When Mo(CO)6 adsorbed on a full inhibitor layer of butylphosphonic acid (bound by BuPO3H2 + OH* → PC4H10O3* + H2O; 3.4 per nm²) on amorphous SiO₂ with 4.1 OH/nm² (1.45 nm² supercell) is calculated with transition-state theory on optB88-vdW//r2SCAN+rVV10 (remark: not checked against measurements; one patch of a glass that a learned potential made; the slab has a lower form; with estimated vibrations), the Arrhenius Ea for molecular desorption at 250 °C is 0.80 eV, the log10 of the rate constant for non-dissociative desorption in s⁻¹ at 150 °C is 6.9, the log10 of the rate constant for non-dissociative desorption in s⁻¹ at 250 °C is 8.7 and the log10 of the rate constant for non-dissociative desorption in s⁻¹ at 350 °C is 10.0.
When Mo(CO)6 adsorbed on hydroxylated m-ZrO₂(1̄11) with 4.5 bridging OH/nm² (1.33 nm² supercell) is calculated with transition-state theory on optB88-vdW//r2SCAN+rVV10 (remark: not checked against measurements), the Arrhenius Ea for molecular desorption at 250 °C is 0.62 eV, the log10 of the rate constant for non-dissociative desorption in s⁻¹ at 150 °C is 9.7, the log10 of the rate constant for non-dissociative desorption in s⁻¹ at 250 °C is 11.1, the log10 of the rate constant for non-dissociative desorption in s⁻¹ at 350 °C is 12.0 and the log10 of the rate constant for non-dissociative desorption in s⁻¹ at 450 °C is 12.7.
We ran transition-state theory on rev-vdW-DF2//r2SCAN+rVV10 on Mo(CO)6 adsorbed on a full inhibitor layer of 1,3-dimethylimidazol-2-ylidene (bound by IMe → IMe*; 0.9 per nm²) on amorphous Al2O3 with 7.2 OH per nm² (1.11 nm² cell) (remark: not checked against measurements; one patch of a glass that a learned potential made; the slab has a lower form; with estimated vibrations) and found that its Arrhenius Ea for molecular desorption at 250 °C is 0.57 eV, its log10 of the rate constant for non-dissociative desorption in s⁻¹ at 150 °C is 9.6, its log10 of the rate constant for non-dissociative desorption in s⁻¹ at 250 °C is 10.9 and its log10 of the rate constant for non-dissociative desorption in s⁻¹ at 350 °C is 11.8.
When TaCl5 adsorbed on a full inhibitor layer of butanethiol (bound by BuSH → C4H9* + S* + ½ H2; 2.7 per nm²) on bare W(110) surface (1.48 nm² supercell) is calculated with transition-state theory on rev-vdW-DF2//r2SCAN+rVV10 (remark: not checked against measurements; it binds more strongly between the inhibitors; rates may be too high at low temperature; with estimated vibrations), the Arrhenius Ea for molecular desorption at 400 °C is 0.61 eV, the log10 of the rate constant for non-dissociative desorption in s⁻¹ at 250 °C is 10.7, the log10 of the rate constant for non-dissociative desorption in s⁻¹ at 400 °C is 12.1 and the log10 of the rate constant for non-dissociative desorption in s⁻¹ at 550 °C is 12.9.
We ran transition-state theory on HSE06-D3(BJ)//r2SCAN+rVV10 on bis(tert-butylimido)bis(dimethylamido)molybdenum adsorbed on a full inhibitor layer of butanal (bound by butanal → C4H8O*; 0.9 per nm²) on NH₂/NH-terminated amorphous Si₃N₄ (4.3 NH₂/nm², 4.3 NH/nm²) (1.16 nm² supercell) (remark: not checked against measurements; crowded by its periodic images; one patch of a glass that a learned potential made; the slab has a lower form; with estimated vibrations) and found that its Arrhenius Ea for molecular desorption at 250 °C is 1.22 eV, its log10 of the rate constant for non-dissociative desorption in s⁻¹ at 150 °C is 5.2, its log10 of the rate constant for non-dissociative desorption in s⁻¹ at 250 °C is 8.0 and its log10 of the rate constant for non-dissociative desorption in s⁻¹ at 350 °C is 9.8.
We ran transition-state theory on r2SCAN+rVV10 on MoCl5 adsorbed on a full inhibitor layer of CF3COOH (bound by CF3COOH → C2OF3* + O* + ½ H2; 3.9 per nm²), less one molecule per cell, on bare Mo(110) surface (1.54 nm² supercell) (remark: not checked against measurements; the inhibitors move aside, over an unknown barrier; with estimated vibrations) and found that its Arrhenius Ea for molecular desorption at 400 °C is 2.37 eV, its log10 of the prefactor of molecular desorption in s⁻¹ at 400 °C is 18.1, its log10 of the rate constant for non-dissociative desorption in s⁻¹ at 250 °C is -4.8, its log10 of the rate constant for non-dissociative desorption in s⁻¹ at 400 °C is 0.3 and its log10 of the rate constant for non-dissociative desorption in s⁻¹ at 550 °C is 3.5.
We ran transition-state theory on rev-vdW-DF2//r2SCAN+rVV10 on tris(acetylacetonato)ruthenium adsorbed on amorphous TiO₂ with 4.1 OH/nm² (1.46 nm² supercell) (remark: not checked against measurements; a lower, reacted state exists; one patch of a glass that a learned potential made) and found that its Arrhenius Ea for molecular desorption at 250 °C is 1.12 eV, its log10 of the rate constant for non-dissociative desorption in s⁻¹ at 150 °C is 7.1, its log10 of the rate constant for non-dissociative desorption in s⁻¹ at 250 °C is 9.6, its log10 of the rate constant for non-dissociative desorption in s⁻¹ at 350 °C is 11.4 and its log10 of the rate constant for non-dissociative desorption in s⁻¹ at 450 °C is 12.6.
We ran transition-state theory on r2SCAN+rVV10 on H2O adsorbed on a full inhibitor layer of 3-hexyne (bound by hexyne + H* → C6H11*; 2.5 per nm²) on amorphous HfO₂ with 6.7 OH/nm² (1.19 nm² supercell) (remark: this method missed its lab check on layers' densities and losses; one patch of a glass that a learned potential made) and found that its Arrhenius Ea for molecular desorption at 250 °C is 0.93 eV, its log10 of the prefactor of molecular desorption in s⁻¹ at 250 °C is 16.6, its log10 of the rate constant for non-dissociative desorption in s⁻¹ at 150 °C is 5.5, its log10 of the rate constant for non-dissociative desorption in s⁻¹ at 250 °C is 7.6, its log10 of the rate constant for non-dissociative desorption in s⁻¹ at 350 °C is 9.0 and its log10 of the rate constant for non-dissociative desorption in s⁻¹ at 450 °C is 10.0.
When methoxo(methyl)bis(methylcyclopentadienyl)hafnium adsorbed on a full inhibitor layer of butanal (bound by butanal → C4H7O* + ½ H2; 3.8 per nm²), less one molecule per cell, on bare Ru(0001) surface (1.57 nm² supercell) is calculated with transition-state theory on optB88-vdW//r2SCAN+rVV10 (remark: not checked against measurements; with estimated vibrations), the Arrhenius Ea for molecular desorption at 250 °C is 1.16 eV, the log10 of the rate constant for non-dissociative desorption in s⁻¹ at 150 °C is 5.0, the log10 of the rate constant for non-dissociative desorption in s⁻¹ at 250 °C is 7.6 and the log10 of the rate constant for non-dissociative desorption in s⁻¹ at 350 °C is 9.4.
We ran transition-state theory on rev-vdW-DF2//r2SCAN+rVV10 on RuO4 adsorbed on a full inhibitor layer of butylamine (bound by BuNH2 → C4H10N* + ½ H2; 5.6 per nm²) on pristine (100) surface of TiN (1.78 nm² supercell) (remark: not checked against measurements; its electronic state is in doubt; with estimated vibrations) and found that its Arrhenius Ea for molecular desorption at 250 °C is 1.83 eV, its log10 of the rate constant for non-dissociative desorption in s⁻¹ at 150 °C is -4.0, its log10 of the rate constant for non-dissociative desorption in s⁻¹ at 250 °C is 0.2 and its log10 of the rate constant for non-dissociative desorption in s⁻¹ at 350 °C is 3.0.
When H2O adsorbed on a full inhibitor layer of methanethiol (bound by MeSH → CH3S* + ½ H2; 6.1 per nm²) on bare Cu(111) surface (1.48 nm² supercell) is calculated with transition-state theory on rev-vdW-DF2//r2SCAN+rVV10 (remark: r2SCAN+rVV10 missed its lab check on layers' densities and losses), the Arrhenius Ea for molecular desorption at 250 °C is 0.14 eV, the log10 of the rate constant for non-dissociative desorption in s⁻¹ at 150 °C is 12.4, the log10 of the rate constant for non-dissociative desorption in s⁻¹ at 250 °C is 12.7, the log10 of the rate constant for non-dissociative desorption in s⁻¹ at 350 °C is 12.9 and the log10 of the rate constant for non-dissociative desorption in s⁻¹ at 450 °C is 13.0.
We ran transition-state theory on optB88-vdW//r2SCAN+rVV10 on tetrakis(tert-butoxo)hafnium adsorbed on Cu2O(100) with 5.6 bridging OH per nm² (a model of copper's native oxide) (1.43 nm² cell) (remark: not checked against measurements; crowded by its periodic images; includes a rearrangement of the surface) and found that its Arrhenius Ea for molecular desorption at 250 °C is 1.39 eV, its log10 of the rate constant for non-dissociative desorption in s⁻¹ at 150 °C is 6.6, its log10 of the rate constant for non-dissociative desorption in s⁻¹ at 250 °C is 9.8 and its log10 of the rate constant for non-dissociative desorption in s⁻¹ at 350 °C is 11.9.